| Formula | Case | Method | Remark | Result |
|---|---|---|---|---|
| GaF3(01-12) with one added GaF3 unit | reaction GaCl* + F* + HCl(g) → GaCl2* + HF(g) at the added Ga atom (originally bonded to 6 F), 2.01 nm² cell | RPBE//r²SCAN+rVV10 | not checked against measurements | reaction energy of the ligand's uptake -0.07 eV |
| CHCHCHCHCCHC adsorbed on the Rh(111) surface | - | rev-vdW-DF2 | - | nearest-neighbour C_ads–Rh_surf distance 1.96 Å; maximum C-C bond length within the adsorbate 1.46 Å |
| [Ru(C$_{2}$H$_{3}$N$_{3}$)(H$_{2}$O)$_{5}$]³⁺ in aqueous solution | octahedral, doublet, ligand bound by 1 ring N, protonated at ring N; ligand, in any protonation state: 1,2,3-triazole | ωB97M-V/SMD//B3LYP-D4 with 12 explicit outer waters | - | sum of IAO charges on the outer-shell water molecules 0.89 e |
| Ti at the Σ13 (510)[001] symmetric tilt grain boundary in fcc Cu | 1.02 solute atoms per nm² | DFT-PBEsol | the same calculation in r2SCAN missed its lab check | min. E$_{seg}$, E(most stable segregation site) − E(most stable site in bulk Cu) -0.82 eV |